Simulation summary

Within RPBE//r2SCAN+rVV10, the etch step (*O)3Si(OH) + HF(g) + NH3(g) → (*O)2SiF(OH) + *OH + NH3(g) (HF breaking the Si-O back bond, with NH3 as the proton's relay) on SiO2(101) (α-cristobalite) with a surface hydroxyl density of 4.9 nm⁻² in the form of single silanols (A = 1.63 nm² per surface cell) (remark: not checked against measurements) is found to have an overall reaction energy, separated reactants to separated products of 0.65 eV and a ΔE_rxn (separated reactants → separated products, most favourable site found) of -0.14 eV.

The etch step *AlF2 + HF(g) → *AlF2-F + H (on 1 O), where F is shared with Al (HF splitting its H-F bond; once the site has reacted with 2 HF) on amorphous Al2O3 (bare surface) (at a site with one Al that starts bonded to F at 1.67, F at 1.75, O at 1.87, O at 1.89 and O at 1.94 Å, 1.11 nm² cell) was studied in r2SCAN+rVV10 (remark: not checked against measurements; one patch of a glass that a learned potential made; other bonds change too; the product isn't quite the equation's), where its E_rxn (product minus isolated reactants) equals -0.75 eV.

the elementary step CH2CCHC* → CH2C* + CHC* on Ir(111) at an O precoverage of 3.9 nm⁻² (lateral cell area: 1.03 nm²) was studied in r2SCAN+rVV10//rev-vdW-DF2 (remark: not checked against measurements), where its surface reaction energy ΔE, each adsorbate in its own cell equals 0.45 eV.

Within rev-vdW-DF2, WF6(a) + AlH2(a) → WF5(a) + AlH2F(a) on a W(110) surface (remark: this method puts whole depositions too far uphill; an adsorbed state has a lower form, perhaps behind a barrier) is found to have a surface reaction energy ΔE, each adsorbate in its own cell of -2.98 eV.

the reaction Hf(N(CH3)2)(NH2)(Cp)* → Hf(N(CH3)2)Cp(NH)* + H* on Hf/N-terminated HfN(100) was studied in rev-vdW-DF2 (remark: this method puts whole depositions too far uphill), where its surface reaction energy ΔE, each adsorbate in its own cell equals -0.53 eV.

the reaction HCHO* → CH2* + O* on Ru(0001) precovered with 2.5 acac per nm² (1.59 nm² cell, acac: acetylacetonate) was studied in RPBE//rev-vdW-DF2 (remark: not checked against measurements), where its surface reaction energy ΔE, each adsorbate in its own cell equals -1.01 eV.

the reaction CH3OH* → CH2OH* + H* on Mo(321) precovered with 2.7 CH2CHCH2 per nm² (1.11 nm² cell) was studied in RPBE//rev-vdW-DF2 (remark: not checked against measurements), where its surface reaction energy ΔE, each adsorbate in its own cell equals -0.26 eV.

Within r2SCAN+rVV10//rev-vdW-DF2, the elementary step CHCHCHCHCH* → CHCHCH* + C2H2* on CoSi2(110) with mixed Co/Si termination (remark: not checked against measurements) is found to have a surface reaction energy ΔE, each adsorbate in its own cell of -1.28 eV.

Within rev-vdW-DF2, the loss of one F atom from adsorbed Al(CH3)3F to the Pt(111) surface, leaving Al(CH3)3* and F* (remark: this method puts whole depositions too far uphill; a bond is so stretched that an adsorbate may be little more than its pieces) is found to have a surface reaction energy ΔE, each adsorbate in its own cell of 1.68 eV.

Within RPBE//rev-vdW-DF2, the reaction Ni(EtCp)* + H* → Ni* + EtCpH* on Ni/Si-terminated NiSi(010) (axes b < a < c) (EtCpH: 1-ethylcyclopentadiene) (remark: this method puts whole depositions too far uphill) is found to have a surface reaction energy ΔE, each adsorbate in its own cell of -0.25 eV.

The etch step *ZrF4 + HCl(g) → *ZrF4-Cl + H (on 1 O), where Cl is shared with Zr (HCl splitting its H-Cl bond) on fluorinated monoclinic ZrO2(-111), with 18.0 F per nm² (at a site with one Zr that starts bonded to O at 1.97, O at 1.99, O at 2.24, F at 2.02, F at 2.07, F at 2.16 and F at 2.36 Å, 1.33 nm² cell) was studied in r2SCAN+rVV10 (remark: not checked against measurements; the product is barely a minimum; the surface is metastable, as it has a lower form), where its E_rxn (product minus isolated reactants) equals 1.02 eV.

Within optB88-vdW//rev-vdW-DF2, the step in which adsorbed CH3 and adsorbed O react to give adsorbed CH2 and adsorbed OH on Rh(100) (remark: not checked against measurements) is found to have a surface reaction energy ΔE, each adsorbate in its own cell of -0.14 eV.

Within r2SCAN+rVV10//rev-vdW-DF2, the reaction AlH2(N(CH3)3)* → AlH(N(CH3)3)* + H* on Al/Cu-terminated θ-CuAl2(101) (remark: this method puts whole depositions too far uphill) is found to have a surface reaction energy ΔE, each adsorbate in its own cell of -0.39 eV.

Within rev-vdW-DF2, the step MoO* → Mo* + O* on the Si-terminated Mo3Si(110) surface with a Si precoverage of 14.8 nm⁻² (lateral cell area: 1.35 nm²) (remark: this method puts whole depositions too far uphill; the surface itself rearranges; an adsorbed state may be short-lived; the layer has a lower arrangement that the search missed) is found to have a surface reaction energy ΔE, each adsorbate in its own cell of -0.65 eV.

adsorbed AlCl3 → adsorbed AlCl2 + adsorbed Cl on η2-CuAl(001) with Al/Cu termination, lattice axes labelled so that b < c < a was studied in optB88-vdW//rev-vdW-DF2 (remark: this method puts whole depositions too far uphill), where its surface reaction energy ΔE, each adsorbate in its own cell equals 0.13 eV.

Within optB88-vdW//rev-vdW-DF2, the reaction MoH(Cp)* → Mo(Cp)* + H* on Mo/Si-terminated tetragonal MoSi2(110) (remark: this method puts whole depositions too far uphill) is found to have a surface reaction energy ΔE, each adsorbate in its own cell of 0.74 eV.